Simulation summary

Crystal	System	Method	Remark	E_th (thermochemical, 0 K) [eV]
appearance of F⁺ from gaseous GeFI under electron impact (co-products: GeI + 2 e⁻)	-	B2GP-PLYP-D3(BJ)//ωB97X-D3(BJ)	not checked against measurements	22.61
gas-phase dissociative electron attachment e⁻ + Ta(NEtMe) → Ta⁻ + NEtMe	-	PBE0-D3(BJ)//ωB97X-D3(BJ)	not checked against measurements; an atom's spin-orbit lowering may be too small	3.39
appearance of H⁺ from gaseous WH2F2 under electron impact (co-products: WHF2 + 2 e⁻)	-	PBE0-D3(BJ)//ωB97X-D3(BJ)	not checked against measurements; a ground state's spin is unsure	16.51
Cl⁻ formation from gaseous MgClBr by electron-induced ion-pair dissociation, leaving MgBr⁺	-	r2SCAN-D4//ωB97X-D3(BJ)	not checked against measurements	8.78
gas-phase dissociative ionization e⁻ + nacnac → CH3NC(CH3)CHC(CH3)NCH2 + H⁺ + 2 e⁻	parent molecule: the neutral radical of the N,N'-dimethyl-2,4-pentanediiminato ligand	ωB97M-V//ωB97X-D3(BJ)	not checked against measurements	15.51
the gas-phase dissociative ionization e⁻ + SiH3(dmp) → SiH2(dmp)⁺ + H + 2 e⁻	dmp: 3-dimethylaminopropyl	B2GP-PLYP-D3(BJ)//ωB97X-D3(BJ)	not checked against measurements	7.85
gas-phase ion-pair formation e⁻ + SiMe(SiH3) → SiMe⁺ + SiH3⁻ + e⁻	-	r2SCAN-D4//ωB97X-D3(BJ)	not checked against measurements	8.30
gas-phase negative ion formation via e⁻ + SbOCl2 → SbOCl + Cl⁻	-	ωB97M-V//ωB97X-D3(BJ)	not checked against measurements	-1.76
gas-phase dissociative electron attachment e⁻ + InH2(NMe2) → InH(NMe2)⁻ + H	-	B2GP-PLYP-D3(BJ)//ωB97X-D3(BJ)	not checked against measurements	1.34
gas-phase negative ion formation via e⁻ + RuOF2 → RuF2 + O⁻	-	PBE0-D3(BJ)//ωB97X-D3(BJ)	not checked against measurements	2.55
gas-phase DEA pathway from GeH(NH2)3 to the fragment anion NH2⁻ and its neutral counterpart GeH(NH2)2	-	CCSD(T)//ωB97X-D3(BJ)	not checked against measurements	3.07
the gas-phase dissociative electron attachment e⁻ + AlH(nPr) → AlH + nPr⁻	-	PBE0-D3(BJ)//ωB97X-D3(BJ)	not checked against measurements	2.02
the gas-phase ion-pair formation e⁻ + SiH3(OPh) → SiH3⁺ + OPh⁻ + e⁻	-	B2GP-PLYP-D3(BJ)//ωB97X-D3(BJ)	not checked against measurements	9.73
gas-phase dissociative electron attachment e⁻ + aniline → Ph + NH2⁻	-	PBE0-D3(BJ)//ωB97X-D3(BJ)	not checked against measurements	3.86
Cl⁻ formation from gaseous YCl2(SH) by electron-induced ion-pair dissociation, leaving YCl(SH)⁺	-	PBE0-D3(BJ)//ωB97X-D3(BJ)	not checked against measurements	8.11
the gas-phase ion-pair formation e⁻ + AlMeI2 → AlI2⁻ + CH3⁺ + e⁻	-	B2GP-PLYP-D3(BJ)//ωB97X-D3(BJ)	not checked against measurements	10.54
gas-phase dissociative ionization e⁻ + La(vinyl)Cl2 → LaCl2 + C2H3⁺ + 2 e⁻	-	B2GP-PLYP-D3(BJ)//ωB97X-D3(BJ)	not checked against measurements	11.98
gas-phase dissociative electron attachment e⁻ + ZrMeCl → ZrCl + CH3⁻	-	B2GP-PLYP-D3(BJ)//ωB97X-D3(BJ)	not checked against measurements; a ground state's spin is unsure	3.18
the gas-phase dissociative ionization e⁻ + LuCl3 → LuCl2 + Cl⁺ + 2 e⁻	-	PBE0-D3(BJ)//ωB97X-D3(BJ)	not checked against measurements	18.07
the gas-phase dissociative ionization e⁻ + ClOF → ClO + F⁺ + 2 e⁻	-	r2SCAN-D4//ωB97X-D3(BJ)	not checked against measurements	19.21
the gas-phase dissociative ionization e⁻ + GeMe3Br → GeMe3 + Br⁺ + 2 e⁻	-	ωB97M-V//ωB97X-D3(BJ)	not checked against measurements	15.53
gas-phase ion-pair formation e⁻ + Rh(EtCp)(cod) → Rh(cod)⁺ + EtCp⁻ + e⁻	cod: 1,5-cyclooctadiene	B2GP-PLYP-D3(BJ)//ωB97X-D3(BJ)	not checked against measurements	8.57
gas-phase electron-impact ion-pair formation SnCl3(NiPr2) + e⁻ → SnCl2(NiPr2)⁺ (weakly bound complex) + Cl⁻ + e⁻	-	PBE0-D3(BJ)//ωB97X-D3(BJ)	not checked against measurements	5.41
gas-phase dissociative ionization e⁻ + SnMe2(NH2)2 → SnMe2(NH2) + NH2⁺ + 2 e⁻	-	ωB97M-V//ωB97X-D3(BJ)	not checked against measurements	14.33
the gas-phase dissociative ionization e⁻ + ReO3Me → ReO2Me⁺ + O + 2 e⁻	-	r2SCAN-D4//ωB97X-D3(BJ)	not checked against measurements	15.63
gas-phase ion-pair formation e⁻ + GeHMe2Cl → GeHMeCl⁺ + CH3⁻ + e⁻	-	ωB97M-V//ωB97X-D3(BJ)	not checked against measurements	10.72
gas-phase dissociative ionization e⁻ + Si(SiMe3)F2 → Si(SiMe3)F⁺ + F + 2 e⁻	-	B2GP-PLYP-D3(BJ)//ωB97X-D3(BJ)	not checked against measurements	12.83
gas-phase dissociative electron attachment e⁻ + GaMe2(OEt) → GaMe2⁻ + OEt	-	r2SCAN-D4//ωB97X-D3(BJ)	not checked against measurements; a structure keeps a stray imaginary mode	2.95
gas-phase dissociative electron attachment e⁻ + RuCpMe(CO) → RuMe(CO) + Cp⁻	-	B2GP-PLYP-D3(BJ)//ωB97X-D3(BJ)	not checked against measurements	2.18
appearance of Cl⁺ from gaseous SnHCl under electron impact (co-products: SnH + 2 e⁻)	-	r2SCAN-D4//ωB97X-D3(BJ)	not checked against measurements	16.91
gas-phase dissociative electron attachment e⁻ + Ge(SMe)4 → Ge(SMe)3 + SMe⁻	-	r2SCAN-D4//ωB97X-D3(BJ)	not checked against measurements	1.21
gas-phase ion-pair formation e⁻ + ZrCl2(OiPr) → ZrCl(OiPr)⁺ + Cl⁻ + e⁻	-	r2SCAN-D4//ωB97X-D3(BJ)	not checked against measurements	8.08